Relaxed structures from a DFT study of one impact of a neutral 25 eV Ar atom on Si(111), with one H on each top Si atom, after 5.2 exchanges per nm² of H for Cl; incident along the normal, aimed at a point 0.1 Å from the highest Si atom, on a line that passes 0.10 Å from H 1.5 Å above the top and 0.10 Å from Si at the top

They can include metastable forms, forms that only their symmetry keeps from distorting, and reference structures, such as a clean host or a free molecule. Many lattices were held, and may come from another functional. Learned potentials proposed many of the starting structures, and made any amorphous part.

A slab after an impact (6 Cl, 11 H and 72 Si atoms, net moment 1 μB), relaxed in r2SCAN with the first 27 atoms held:
89
Lattice="-5.7655 9.9861 0 -5.7655 -9.9861 0 0 0 27.7" pbc="T T F"
H -5.766 -5.548 2
H -7.687 -2.219 2
H -3.844 -2.219 2
H -9.609 1.11 2
H -5.766 1.11 2
H -1.922 1.11 2
H -7.687 4.438 2
H -3.844 4.438 2
H -5.766 7.767 2
Si -5.766 -5.548 3.496
Si -7.687 -2.219 3.496
Si -3.844 -2.219 3.496
Si -9.609 1.11 3.496
Si -5.766 1.11 3.496
Si -1.922 1.11 3.496
Si -7.687 4.438 3.496
Si -3.844 4.438 3.496
Si -5.766 7.767 3.496
Si -3.844 -6.657 4.28
Si -5.766 -3.329 4.28
Si -1.922 -3.329 4.28
Si -7.687 0 4.28
Si -3.844 0 4.28
Si 0 0 4.28
Si -5.766 3.329 4.28
Si -1.922 3.329 4.28
Si -3.844 6.657 4.28
Si -3.857 -6.655 6.634
Si -5.761 -3.36 6.639
Si -7.686 -0.012 6.643
Si -3.833 0.002 6.635
Si -0.015 0.002 6.634
Si -5.749 3.33 6.634
Si -1.921 3.322 6.625
Si -3.847 6.627 6.634
Si -7.688 6.65 6.632
Si -5.77 -7.774 7.428
Si -7.69 -4.456 7.437
Si -3.832 -4.452 7.435
Si -9.647 -1.145 7.433
Si -5.73 -1.148 7.439
Si -1.924 -1.128 7.436
Si -7.688 2.249 7.439
Si -3.835 2.213 7.427
Si -5.776 5.537 7.433
Si -7.672 0.016 9.181
Si -5.768 -7.784 9.778
Si -7.685 -4.466 9.793
Si -3.858 -4.475 9.787
Si -9.695 -1.165 9.838
Si -5.678 -1.169 9.847
Si -1.922 -1.123 9.786
Si -3.832 2.199 9.774
Si -7.688 2.301 9.847
Si -5.745 5.514 9.784
Si -5.771 -5.58 10.608
Si -1.916 1.085 10.598
Si -3.835 4.408 10.605
Si -5.834 7.688 10.649
Si -7.69 -2.27 10.671
Si -3.773 -2.305 10.653
Si -9.653 1.113 10.712
Si -5.713 1.123 10.718
Si -7.686 4.52 10.66
Si -1.923 1.085 12.946
Si -5.753 -5.585 12.965
Si -3.825 -2.234 12.998
Si -7.7 -2.002 13.011
Si -9.341 0.863 13.026
Si -6.045 0.868 13.028
Si -7.684 4.398 13.007
Si -3.851 4.405 12.96
Si -5.791 7.749 12.994
Si -11.473 0.034 13.623
Si -3.909 0.039 13.616
Si -5.77 3.166 13.627
Si -9.575 -3.311 13.664
Si -5.81 -3.302 13.674
Si -9.589 3.168 13.656
Si -1.922 3.302 13.717
Si -7.691 6.617 13.79
H -1.922 3.292 15.207
H -7.69 6.636 15.279
Cl -5.754 -9.957 15.705
Cl -5.775 -3.373 15.745
Cl -3.854 0.016 15.702
Cl -9.604 3.248 15.732
Cl -5.742 3.242 15.704
Cl -3.833 6.622 15.737
